Computed values

At the r²SCAN level, Rb2MoO3F2 (space group Pm) shows a formation energy of -2.6 eV/atom.
At the r²SCAN level, Ta2Mn3OsC (space group P4/mmm) shows a formation energy of 0.2 eV/atom.